First-principles data

[r²SCAN] Tl5Fe3O7 (P1): volume = 20 Å³/atom
[PBEsol+DMFT at 600 K, paramagnetic] VOBr2 (Imm2), double counting: following, kelvin: 600: gap of the paramagnet by DMFT = 0.7 eV, paramagnet's largest lasting local moment along one axis by DMFT = 1.1 μB, largest instantaneous local moment along one axis by DMFT = 1.70 μB
[r2SCAN+U] CoSc7I12 (R-3, no. 148): net magnetic moment = 0.0 μB/atom
[r2SCAN+rVV10] Ba(OH)2·H2O (Pmc21, no. 26): density = 3.81 g/cm³, energy above competing phases = 23 meV/atom, cohesive energy = 4.15 eV/atom; vs experimental value: Ba(OH)2(H2O) (phase not stated): density = 3.743 g/cm³ (powder, relative density)